{"formula": "Al2SeS", "sg": "R3m, #160", "xc": "PBE+D3(BJ)", "effective mass of electrons [m_e]": 0.46}
{"formula": "CdZnGa4O8", "sg": "F-43m, #216", "case": "-2.4% biaxial strain in the (110) plane", "xc": "LDA", "effective mass of electrons [m_e]": 0.22}
{"formula": "Pb2ZnO3", "sg": "C2/m, #12", "case": "on the lattice of Sn2ZnO3", "xc": "PBEsol", "effective mass of electrons [m_e]": 0.35}
{"formula": "InGa3Al2N6", "sg": "Pm, #6", "xc": "r²SCAN", "effective mass of electrons [m_e]": 0.20}
{"formula": "K5SnAs3", "sg": "P21/c, #14", "case": "+1% biaxial strain in the (001) plane", "xc": "mBJ", "effective mass of electrons [m_e]": 0.39}
{"formula": "BaSrTi2O6", "sg": "P4mm, #99", "case": "+3% biaxial strain in the (001) plane, other dimensions held", "xc": "rSCAN", "effective mass of electrons [m_e]": 0.69}
{"formula": "CdZnIn4O8", "sg": "F-43m, #216", "xc": "PBEsol", "effective mass of electrons [m_e]": 0.16}
{"formula": "LiBiO3", "sg": "C2/m, #12", "xc": "PBEsol", "effective mass of electrons [m_e]": 0.37}
{"formula": "Al4PAsSb2", "sg": "P1", "xc": "LDA", "effective mass of electrons [m_e]": 0.14}
{"formula": "CO2", "sg": "P3221", "case": "at 5 GPa", "xc": "PBEsol", "effective mass of electrons [m_e]": 1.06}
{"formula": "Hf3ZrO8", "sg": "P-4m2", "xc": "PBEsol", "effective mass of electrons [m_e]": 0.88}
{"formula": "cubic BaTiO3", "xc": "LDA", "effective mass of electrons [m_e]": 0.54, "expt.": "BaTiO3 (P4mm): electron mass = 6.5 m_e"}